Calculated properties

low-density amorphous InGaZnO₄ (5.53 g/cm³), O atom (bonded to 2 In and 2 Zn; 3.18 Å from the defect) at interstitial H (charge +1; as a hydroxyl; nearest metals In at 2.6 Å, Zn at 2.7 Å, In at 2.8 Å, Ga at 3.0 Å and In at 3.1 Å) by HSE06 on r²SCAN geometries (remark: such values missed their lab check; a learned potential made the glass) -> quadrupole coupling C_Q of ¹⁷O 1.42 MHz
amorphous In-Ga-Zn-O (In:Ga:Zn = 1:3:2), O atom (bonded to 1 In and 2 Ga; 2.93 Å from the defect) at interstitial H (charge +1; as a hydroxyl; nearest metals Ga at 2.4 Å, Zn at 2.5 Å, Ga at 2.9 Å, In at 3.0 Å and In at 3.0 Å) by r2SCAN meta-GGA (remark: such values missed their lab check; a learned potential made the glass) -> quadrupole coupling C_Q of ¹⁷O 5.54 MHz, field-gradient asymmetry η 0.33
non-crystalline In-Zn oxide of metal composition In:Zn = 1:2, O atom (bonded to 2 In and 2 Zn; 3.52 Å from the defect) at interstitial H (charge -1; as H on metal; nearest metals Zn at 1.7 Å, Zn at 1.8 Å, In at 2.1 Å, Zn at 3.1 Å and Zn at 3.7 Å) by HSE06 on r²SCAN geometries (remark: such values missed their lab check; a learned potential made the glass; usually not the lowest form at this charge) -> quadrupole coupling C_Q of ¹⁷O -2.79 MHz
amorphous In-Ga-Zn-O (In:Ga:Zn = 10:1:1), O atom (neighbours Zn at 1.91 Å (which has 4 O), In at 2.04 Å (5 O), In at 2.10 Å (5 O); 3.45 Å from the defect) at an O vacancy holding one H (charge -1; as H on metal; the missing O was bonded to 2 In and 1 Ga; nearest metals Ga at 2.0 Å, In at 2.7 Å, In at 3.0 Å, In at 3.1 Å and In at 3.4 Å) by r2SCAN meta-GGA (remark: such values missed their lab check; a learned potential made the glass; it may ionize in a larger cell; metals trap two of the electrons, and in HSE06 such forms are almost never as stable as charge +1; includes a lasting rearrangement of the glass) -> quadrupole coupling C_Q of ¹⁷O 5.28 MHz, field-gradient asymmetry η 0.49
amorphous In-Ga-Zn-O (In:Ga:Zn = 4:2:3), O atom (bonded to 2 In and 2 Zn; 3.82 Å from the defect) at interstitial H (charge +1; as a hydroxyl; nearest metals Zn at 2.4 Å, In at 2.5 Å, Zn at 2.5 Å, In at 2.6 Å and In at 2.6 Å) by LAK on r²SCAN geometries (remark: such values missed their lab check; a learned potential made the glass) -> quadrupole coupling C_Q of ¹⁷O 2.19 MHz
amorphous In-Ga-Zn-O (In:Ga:Zn = 2:1:2), O atom (bonded to 2 In and 1 Zn at 1.88 to 2.17 Å), defect-free, melt-quenched sample 1 by r2SCAN meta-GGA (remark: such values missed their lab check; a learned potential made the glass) -> quadrupole coupling C_Q of ¹⁷O 2.75 MHz, field-gradient asymmetry η 0.61
amorphous In-Ga-Zn-O (In:Ga:Zn = 3:1:2), O atom (bonded to 2 In, 1 Ga and 1 Zn; 3.55 Å from the defect) at interstitial H (charge -1; as a hydroxyl; nearest metals Zn at 2.3 Å, Zn at 2.5 Å, In at 2.8 Å, In at 2.8 Å and Zn at 2.9 Å) by HSE06 on r²SCAN geometries (remark: such values missed their lab check; a learned potential made the glass; it may ionize in a larger cell; metals trap two of the electrons, and in HSE06 such forms are almost never as stable as charge +1) -> quadrupole coupling C_Q of ¹⁷O 2.54 MHz
amorphous In-Ga-Zn-O (In:Ga:Zn = 2:3:1), O atom (bonded to 1 Ga and 3 Zn; 3.26 Å from the defect) at an O vacancy (charge +2; the missing O was bonded to 1 In, 2 Ga and 1 Zn; nearest metals Ga at 1.9 Å, Ga at 2.2 Å, Zn at 2.3 Å, In at 2.7 Å and Ga at 3.0 Å) by r2SCAN meta-GGA (remark: such values missed their lab check; a learned potential made the glass) -> quadrupole coupling C_Q of ¹⁷O -1.66 MHz, field-gradient asymmetry η 0.28
amorphous In-Ga-Zn oxide (In:Ga:Zn = 2:1:1), O atom (bonded to 3 In and 1 Ga; 2.73 Å from the defect) at interstitial H (charge +1; as a hydroxyl; nearest metals Ga at 2.3 Å, In at 2.4 Å, Ga at 2.5 Å, Ga at 2.8 Å and In at 3.0 Å) by r2SCAN meta-GGA (remark: such values missed their lab check; a learned potential made the glass) -> quadrupole coupling C_Q of ¹⁷O -1.81 MHz, field-gradient asymmetry η 0.60
amorphous In-Ga-Zn-O (In:Ga:Zn = 1:1:4), O atom (bonded to 2 In and 2 Zn at 2.02 to 2.26 Å), defect-free, melt-quenched sample 1 by r2SCAN meta-GGA (remark: such values missed their lab check; a learned potential made the glass) -> quadrupole coupling C_Q of ¹⁷O 4.11 MHz, field-gradient asymmetry η 0.24
amorphous In-Ga-Zn oxide (In:Ga:Zn = 4:1:1), O atom (neighbours Ga at 1.86 Å (which has 4 O), Zn at 2.01 Å (4 O), In at 2.14 Å (5 O), In at 2.28 Å (5 O); 2.78 Å from the defect) at an O vacancy holding one H (charge +1; as H on metal; the missing O was bonded to 3 In and 1 Ga; nearest metals In at 2.2 Å, In at 2.2 Å, In at 2.3 Å, Ga at 2.4 Å and In at 3.1 Å) by HSE06 on r²SCAN geometries (remark: such values missed their lab check; a learned potential made the glass) -> quadrupole coupling C_Q of ¹⁷O -2.98 MHz, field-gradient asymmetry η 0.62
amorphous In-Zn oxide (In:Zn = 1:3), O atom (bonded to 4 Zn at 1.95 to 1.97 Å), defect-free, quenched sample 2 by LAK on r²SCAN geometries (remark: such values missed their lab check; a learned potential made the glass) -> quadrupole coupling C_Q of ¹⁷O 3.45 MHz